DFT results

In experiments on GaS (P63/mmc), the band gap is 2.53 eV.
Task: estimate the r2SCAN0 result for β-GaS (P63/mmc).
Answer: calculated energy gap 3.43 eV

Experimentally, ISbTe (phase not stated) has an optical gap of 1.25 eV (along c, light polarised E parallel to c).
Task: estimate the QSGW result for ISbTe (C2/m, No. 12) (on the r2SCAN+rVV10 structure).
Answer: calculated energy gap 1.57 eV

Q: What does PBE0 give for T′-phase CuNd2O4 (on the r2SCAN+U structure) (remark: 4f levels left out)?
A: The calculated energy gap is 3.08 eV.

Q: What does LAK give for Al2Fe3Si4 (Cmcm, No. 63)?
A: The calculated energy gap is 0.28 eV.

Task: estimate the r2SCAN meta-GGA result for EuO4V (I41/amd, No. 141).
Answer: calculated energy gap 1.09 eV

Q: What does r2SCAN0 give for HI3O9Sr (P21/c, No. 14)?
A: The calculated energy gap is 5.78 eV.

Q: What does DD-r2SCANH with spin-orbit coupling give for BiO12P3Pb3 (Cc, No. 9) (on the r2SCAN structure)?
A: The calculated energy gap is 5.36 eV.

Task: estimate the HSE06 hybrid DFT result for CsTe3TmZn (Cmcm, No. 63) (remark: 4f levels left out).
Answer: calculated energy gap 2.16 eV